First-principles data

Calculations on Li$_{2}$CaGeSe$_{4}$ (I$\bar{4}$2m, no. 121) with r²SCAN shifted to the HSE06 gap yield a computed absorption threshold measured from the band-gap energy of 1.12 eV, a photon energy at which the direct absorption coefficient reaches 10 μm⁻¹ of 3.74 eV, a linear absorption coefficient (direct transitions, 589 nm) of 0.00 per μm and an ideal solar cell efficiency η (thickness L = 0.5 μm, direct absorption) of 3.3 %.
Calculations on AgBr$_{4}$Cl (P$\bar{1}$, no. 2) with r²SCAN+rVV10 shifted to the HSE06 gap yield a computed absorption threshold measured from the band-gap energy of 0.14 eV, a photon energy at which the direct absorption coefficient reaches 10 μm⁻¹ of 2.65 eV, a linear absorption coefficient (direct transitions, 589 nm) of 0.00 per μm and an ideal solar cell efficiency η (thickness L = 0.5 μm, direct absorption) of 13.4 %.